Relaxed structures from a DFT study of these cases:
- rutile TiO2 with 4 P for Ti and 1 Ti vacancy in 12 formula units; lowest arrangement found, stress-free
- anatase TiO2 with 4 P for Ti and 1 Ti vacancy in 12 formula units; lowest arrangement found, stress-free
- α-PbO2-type TiO2 with 4 P for Ti and 1 Ti vacancy in 12 formula units; lowest arrangement found, stress-free

They can include metastable forms, forms that only their symmetry keeps from distorting, and reference structures, such as a clean host or a free molecule. Many lattices were held, and may come from another functional. Learned potentials proposed many of the starting structures, and made any amorphous part.

A crystal, started in the rutile structure (Ti7P4O24), relaxed in PBEsol with the lattice free:
{"group": "C2", "cell": {"a": 9.11, "b": 9.098, "c": 10.132, "beta": 103.94}, "sites": [["O", "2a", 0, 0.6167, 0], ["O", "2a", 0, 0.8951, 0], ["O", "4c", 0.044, 0.9263, 0.3889], ["O", "4c", 0.0598, 0.6115, 0.4011], ["O", "4c", 0.1003, 0.3712, 0.1849], ["O", "4c", 0.1329, 0.4125, 0.5737], ["O", "4c", 0.1343, 0.1153, 0.5742], ["O", "4c", 0.1464, 0.0983, 0.1991], ["O", "4c", 0.1477, 0.7691, 0.8317], ["O", "4c", 0.1561, 0.7866, 0.2254], ["O", "4c", 0.1656, 0.0786, 0.8713], ["O", "4c", 0.1733, 0.3675, 0.9468], ["O", "4c", 0.2291, 0.7671, 0.6077], ["P", "2b", 0, 0.0231, 0.5], ["P", "2b", 0, 0.5106, 0.5], ["P", "4c", 0.2179, 0.2521, 0.2378], ["Ti", "2a", 0, 0.4212, 0], ["Ti", "4c", 0.0091, 0.9557, 0.8241], ["Ti", "4c", 0.1972, 0.7295, 0.0639], ["Ti", "4c", 0.2145, 0.7601, 0.4146]]}

A crystal, started in the rutile structure (Ti7P4O24), relaxed in r2SCAN+rVV10 with the lattice free:
{"group": "C2", "cell": {"a": 9.098, "b": 9.066, "c": 10.097, "beta": 103.9}, "sites": [["O", "2a", 0, 0.6169, 0], ["O", "2a", 0, 0.8954, 0], ["O", "4c", 0.0444, 0.9258, 0.3896], ["O", "4c", 0.0593, 0.6099, 0.4008], ["O", "4c", 0.1006, 0.3702, 0.1856], ["O", "4c", 0.1323, 0.4121, 0.5744], ["O", "4c", 0.1336, 0.1139, 0.5747], ["O", "4c", 0.1483, 0.0982, 0.1994], ["O", "4c", 0.1485, 0.7695, 0.8319], ["O", "4c", 0.1551, 0.786, 0.2251], ["O", "4c", 0.1644, 0.0803, 0.871], ["O", "4c", 0.1746, 0.3717, 0.9458], ["O", "4c", 0.2282, 0.767, 0.6078], ["P", "2b", 0, 0.0223, 0.5], ["P", "2b", 0, 0.5094, 0.5], ["P", "4c", 0.2183, 0.2519, 0.2384], ["Ti", "2a", 0, 0.4213, 0], ["Ti", "4c", 0.0086, 0.9564, 0.8235], ["Ti", "4c", 0.1978, 0.7306, 0.0627], ["Ti", "4c", 0.2144, 0.7587, 0.4137]]}

A crystal, started in the rutile structure (Ti7P4O24), relaxed in LDA with the lattice free:
{"group": "C2", "cell": {"a": 9.043, "b": 9.014, "c": 10.027, "beta": 104.08}, "sites": [["O", "2a", 0, 0.6188, 0], ["O", "2a", 0, 0.8958, 0], ["O", "4c", 0.0431, 0.9246, 0.3879], ["O", "4c", 0.0581, 0.6106, 0.3993], ["O", "4c", 0.1009, 0.3713, 0.1852], ["O", "4c", 0.1342, 0.4111, 0.573], ["O", "4c", 0.1356, 0.114, 0.5738], ["O", "4c", 0.1477, 0.769, 0.8341], ["O", "4c", 0.1478, 0.0974, 0.2004], ["O", "4c", 0.1549, 0.7866, 0.2239], ["O", "4c", 0.1652, 0.0799, 0.8716], ["O", "4c", 0.1738, 0.3715, 0.9463], ["O", "4c", 0.2246, 0.7675, 0.6066], ["P", "2b", 0, 0.0218, 0.5], ["P", "2b", 0, 0.5096, 0.5], ["P", "4c", 0.2193, 0.252, 0.2384], ["Ti", "2a", 0, 0.4229, 0], ["Ti", "4c", 0.0081, 0.9554, 0.8237], ["Ti", "4c", 0.1975, 0.7303, 0.0613], ["Ti", "4c", 0.2129, 0.7592, 0.4128]]}

A crystal, started in the columbite structure (24 O, 4 P and 7 Ti atoms), loosely relaxed in PBEsol with the lattice free:
35
Lattice="4.3742 -0.359 -4.6546 4.7158 6.2825 0.7353 4.685 -5.5772 4.5317" pbc="T T T"
O 8.167 5.212 -3.52
Ti 4.393 0.546 -3.204
O 5.415 1.721 -2.413
O 7.33 3.334 -2.291
O 5.12 -0.975 -2.007
O 3.075 0.665 -1.895
O 7.93 0.799 -1.524
Ti 6.62 2.159 -1.049
P 2.276 1.469 -0.863
P 5.068 -0.902 -0.48
P 12.033 1.999 -0.482
Ti 9.327 0.091 -0.296
O 1.218 0.511 -0.221
O 5.514 0.579 -0.056
O 10.605 1.476 -0.105
O 5.967 3.83 -0.146
O 8.057 -3.928 0.096
O 10.628 -1.33 0.239
O 3.658 -1.119 0.151
O 6.013 -1.866 0.259
O 3.204 1.938 0.271
O 7.882 2.341 0.505
O 8.111 -0.446 0.84
Ti 7.166 3.645 1.35
P 11.507 -1.02 1.45
Ti 4.536 1.312 1.519
O 5.572 2.585 1.908
Ti 6.845 -1.351 1.955
O 10.67 -0.091 2.353
O 2.873 -2.699 2.508
O 5.562 -0.165 2.523
O 6.283 -2.96 2.896
O 8.329 -1.41 3.107
O 8.42 1.266 3.39
Ti 9.455 -0.3 3.81

A crystal, started in the columbite structure (24 O, 4 P and 7 Ti atoms), relaxed in PBEsol with the lattice free:
35
Lattice="4.8429 0.6849 -5.7504 5.3827 5.8877 -0.312 3.9589 -5.0067 5.7579" pbc="T T T"
Ti 8.007 4.481 -4.697
Ti 5.506 1.6 -4.396
O 6.67 2.915 -3.902
P 9.783 2.132 -3.399
O 9.253 5.095 -3.141
O 10.889 2.795 -2.555
O 8.596 1.81 -2.462
O 5.762 1.191 -2.306
Ti 6.88 2.524 -2.029
O 5.882 4.187 -1.745
Ti 4.515 -0.179 -1.394
O 3.531 1.422 -1.288
Ti 11.864 2.985 -0.921
O 6.225 -1.085 -0.538
O 10.94 -1.007 -0.482
O 1.271 0.996 -0.365
O 12.801 0.725 -0.252
O 7.314 2.839 -0.24
O 3.415 -1.027 -0.094
O 10.529 2.434 0.116
P 7.835 4.089 0.524
O 7.83 -2.505 0.89
O 8.319 0.602 0.991
Ti 7.168 -0.648 1.25
O 4.443 2.347 1.202
O 1.299 -0.895 1.295
O 5.497 0.174 1.689
Ti 9.654 1.913 1.652
O 10.822 0.513 1.88
O 3.165 -2.364 2.063
O 7.53 -0.873 3.118
O 5.414 -2.914 3.157
O 8.555 1.391 3.599
P 8.508 -0.104 4.031
P 6.063 -3.033 4.524

A crystal, started in the columbite structure (24 O, 4 P and 7 Ti atoms), loosely relaxed in r2SCAN+rVV10 with the lattice free:
35
Lattice="4.8058 0.6525 -5.6846 5.3417 5.8389 -0.2811 3.9732 -4.9784 5.7047" pbc="T T T"
Ti 7.93 4.414 -4.607
Ti 5.463 1.562 -4.337
O 6.634 2.88 -3.834
P 9.742 2.074 -3.377
O 9.166 4.964 -3.013
O 10.87 2.724 -2.57
O 8.578 1.774 -2.416
O 5.747 1.154 -2.241
Ti 6.868 2.482 -1.958
O 5.86 4.141 -1.676
Ti 4.478 -0.184 -1.337
O 3.495 1.434 -1.321
Ti 11.8 2.919 -0.916
O 6.205 -1.107 -0.549
O 10.877 -1.023 -0.456
O 1.274 0.982 -0.369
O 12.753 0.687 -0.212
O 7.3 2.802 -0.172
O 3.383 -0.981 -0.004
O 10.44 2.398 0.101
P 7.769 4.054 0.607
O 7.804 -2.531 0.893
O 8.292 0.561 0.966
Ti 7.143 -0.682 1.247
O 4.437 2.308 1.162
O 1.245 -0.915 1.311
O 5.467 0.134 1.668
Ti 9.593 1.886 1.659
O 10.791 0.518 1.905
O 3.129 -2.341 2.113
O 5.4 -2.858 3.115
O 7.539 -0.895 3.113
O 8.553 1.35 3.569
P 8.507 -0.131 4.022
P 6.051 -2.999 4.468

A crystal, started in the columbite structure (24 O, 4 P and 7 Ti atoms), loosely relaxed in LDA with the lattice free:
35
Lattice="4.7778 0.6348 -5.6476 5.2978 5.8065 -0.2756 3.9337 -4.9421 5.6427" pbc="T T T"
Ti 7.876 4.395 -4.56
Ti 5.422 1.543 -4.299
O 6.587 2.869 -3.811
P 9.669 2.057 -3.367
O 9.1 4.932 -3.02
O 10.799 2.693 -2.548
O 8.503 1.76 -2.406
O 5.704 1.127 -2.259
Ti 6.81 2.458 -1.957
O 5.802 4.093 -1.65
Ti 4.467 -0.207 -1.341
O 3.501 1.398 -1.298
Ti 11.719 2.882 -0.905
O 6.148 -1.11 -0.551
O 10.835 -1.021 -0.476
O 1.264 0.986 -0.353
O 12.629 0.728 -0.226
O 7.243 2.767 -0.182
O 3.364 -0.986 -0.036
O 10.359 2.376 0.095
P 7.703 4.027 0.592
O 7.742 -2.511 0.871
O 8.212 0.565 0.959
O 4.389 2.318 1.144
Ti 7.071 -0.686 1.215
O 1.223 -0.906 1.282
O 5.414 0.138 1.626
Ti 9.5 1.869 1.643
O 10.679 0.504 1.898
O 3.11 -2.326 2.097
O 5.374 -2.851 3.057
O 7.447 -0.875 3.07
O 8.493 1.367 3.517
P 8.424 -0.113 3.976
P 6.021 -2.981 4.413
